Calculated properties

| crystal | symmetry | case | theory | electronic DOS in a window of about ±0.2 eV centered on the Fermi energy [states/eV per atom] | spin polarization near the Fermi level [%] | maximum atom-resolved spin moment [Bohr magnetons] |
|---|---|---|---|---|---|---|
| Fe2Pt3Ni2 | Cm | -3% (010) biaxial strain | rMS-RPBEl | 0.839 | -47.31 | 3.021 |